DFT results

[DD-RSH-CAM] cubic InAl3As4 (indium aluminum arsenide) (space group No. 215), cobalt at an interstitial site, ordered alloy (remark: a lower state may be missing; a further charge may be stable; this method missed its lab check): maximum stable charge state = 2 e, lowest stable charge state = 0.00 e
[HSE06 hybrid DFT] wurtzite aluminum nitride (space group No. 186), boron at the aluminum position: maximum stable charge state = 1 e, lowest stable charge state = 0.00 e